DFT results

crystal & space group & case & functional & remark & defect formation energy [eV] \\
\hline
pyrite-type ruthenium ditelluride & - & neutral antisite Ru on the Te sublattice (RuTe), supercell of 24 atoms, under tellurium-rich conditions & MACE-MPA-0 (machine-learned potential) & - & 4.80 \\
In$_{2}$GaAs$_{2}$Sb & Cm, monoclinic & neutral antisite Ga on the Sb sublattice (GaSb), 30-atom supercell, referenced to the pure elements & DFT-LDA & doubtful: it includes the strain energy of another functional's geometry & 1.54 \\
MnSe (manganese(II) selenide) & R-3m, rhombohedral & neutral antisite Mn on the Se sublattice (MnSe), supercell of 28 atoms, under selenium-rich conditions & TPSS & doubtful: it includes the strain energy of another functional's geometry & 4.94 \\
wurtzite mercuric telluride & P6$_{3}$mc, hexagonal & neutral Hg-site vacancy (VHg), supercell of 36 atoms, under mercury-rich conditions & PET-OMat-S (machine-learned potential) & - & 1.22 \\
TiSn$_{2}$Se$_{6}$ & R-3, rhombohedral & neutral Li interstitial (Li$_{i}$), 36-atom supercell, referenced to the pure elements & PET-OMat-S (machine-learned potential) & doubtful: it includes the strain energy of another functional's geometry & -1.96 \\
SrCaCu$_{2}$O$_{4}$ & P4/mmm, tetragonal & neutral antisite Ca on the Sr sublattice (CaSr), 32-atom supercell, referenced to the pure elements & MACE-MPA-0 (machine-learned potential) & - & -0.17 \\
WMoCuAl$_{5}$ & P4/mmm, tetragonal & neutral antisite Mo on the Cu sublattice (MoCu), 32-atom supercell, referenced to the pure elements & GGA-PBE & - & 1.54 \\
rock-salt lead(II) telluride & Fm-3m, cubic & neutral Te-site vacancy (VTe), supercell of 32 atoms, under tellurium-rich conditions & GGA-PBEsol & - & 2.10 \\
wurtzite boron phosphide & - & neutral native P interstitial (P$_{i}$), supercell of 36 atoms, under boron-rich conditions & MACE-MPA-0 (machine-learned potential) & - & 5.45 \\
TlBiS2 & R-3m & neutral Bi-on-Tl antisite, 28-atom cell, from the pure elements & GGA-PBE & doubtful & 1.06 \\
GeSi2N4 & Pm & neutral N vacancy (site 6 of 8), 28-atom cell, from the pure elements & MACE-MPA-0 (machine-learned potential) & - & 3.62 \\
ordered AlAs$_{0.5}$Sb$_{0.5}$ & P3m1, trigonal & neutral Sb-site vacancy (VSb), 36-atom supercell, referenced to the pure elements & GGA-PBEsol & doubtful & 2.49 \\
C49 TiSi2 & Cmcm & neutral Si-on-Ti antisite, 30-atom cell, Si-rich & PET-OMAD-S (machine-learned potential) & - & 2.14 \\
InGaSeTe & P3m1, trigonal & neutral antisite Se on the Te sublattice (SeTe) (next to 3 Ga), 32-atom supercell, referenced to the pure elements & PET-MAD-S 1.6+D3(BJ) (machine-learned potential) & - & -0.40 \\
WTaO$_{4}$ & P-42$_{1}$m, tetragonal & neutral O-site vacancy (VO) (next to 2 Ta and 1 W), 24-atom supercell, referenced to the pure elements & r2SCAN meta-GGA & - & 6.18 \\
FePd & P63/mmc & neutral Fe vacancy, 36-atom cell, Fe-rich & GGA-PBEsol & - & 1.38 \\
HfZrCN & P4/mmm & neutral N interstitial, 32-atom cell, from the pure elements & r2SCAN+SOC & doubtful: it includes the strain energy of another functional's geometry & 2.92 \\
La$_{3}$Sc$_{2}$InN$_{6}$ & P3m1, trigonal & neutral N-site vacancy (VN) (site 1 of 6), 36-atom supercell, referenced to the pure elements & MACE-MPA-0 (machine-learned potential) & - & 1.03 \\
2H ε-gallium(II) selenide & - & neutral Ga-site vacancy (VGa) (site 1 of 2), biaxially strained by -0.75% in the (0001) plane, supercell of 32 atoms, selenium-rich & PBE+D3(BJ) & doubtful & 1.65 \\
In$_{3}$GaSe$_{3}$S & P3m1, trigonal & neutral Se-site vacancy (VSe) (site 2 of 3), 32-atom supercell, referenced to the pure elements & PBE+D3(BJ) & doubtful & 3.03 \\
ordered W$_{0.25}$Mo$_{0.75}$ & P4/mmm, tetragonal & neutral Mo-site vacancy (VMo) (next to 4 Mo and 4 W), supercell of 32 atoms, under tungsten-rich conditions & GGA-PBEsol & - & 3.13 \\
MoSe$_{2}$ (molybdenum diselenide) & - & neutral antisite Se on the Mo sublattice (SeMo) in a sheet, supercell of 36 atoms, under selenium-rich conditions & GGA-PBEsol & - & 3.06 \\
scheelite lutetium orthovanadate & - & neutral H interstitial (H$_{i}$), 24-atom supercell, referenced to the pure elements & rSCAN & doubtful: it includes the strain energy of another functional's geometry & 0.43 \\
ordered ZnS$_{0.75}$Se$_{0.25}$ & P3m1, trigonal & neutral S-site vacancy (VS) (site 3 of 3), 32-atom supercell, referenced to the pure elements & PBEsol+D3 & doubtful: it includes the strain energy of another functional's geometry & 4.31 \\
W$_{3}$MoS$_{7}$Se & P3m1, trigonal & neutral native Se interstitial (Se$_{i}$), 48-atom supercell, referenced to the pure elements & optB88-vdW & doubtful: it includes the strain energy of another functional's geometry & 3.81 \\
TaNb$_{3}$C$_{3}$ & R3m, rhombohedral & neutral C-site vacancy (VC) (site 1 of 3), 28-atom supercell, +1.5% in-plane biaxial strain, (0001)-oriented in the ordered crystal's frame, pure-element reservoirs & r2SCAN meta-GGA & - & 2.03 \\
NbSiC2 & P63mc & neutral C vacancy (4-fold site), 32-atom cell, from the pure elements & r2SCAN meta-GGA & - & 0.47 \\
ordered In$_{0.75}$Ga$_{0.25}$As & P1, triclinic & neutral antisite As on the In sublattice (AsIn) (site 3 of 3), 32-atom supercell, referenced to the pure elements & SevenNet-0 (machine-learned potential) & - & 1.02 \\
MoWSSe$_{3}$ & P3m1, trigonal & neutral antisite S on the W sublattice (SW), 24-atom supercell, referenced to the pure elements & DFT-LDA & doubtful: it includes the strain energy of another functional's geometry & 5.19 \\
ordered Sn$_{0.6}$Si$_{0.4}$ & Cm, monoclinic & neutral Sn-site vacancy (VSn) (site 1 of 6), supercell of 30 atoms, under silicon-rich conditions & r2SCAN meta-GGA & - & 3.08 \\
MgH$_{4}$ZnO$_{4}$ & - & neutral H-site vacancy (VH) (site 1 of 2) in a sheet, 20-atom supercell, referenced to the pure elements & GGA-PBE & - & 2.73 \\
Rh$_{3}$Al & P6$_{3}$/mmc, hexagonal & neutral Rh-site vacancy (VRh), supercell of 24 atoms, under rhodium-rich conditions & WC & doubtful: it includes the strain energy of another functional's geometry & 1.86 \\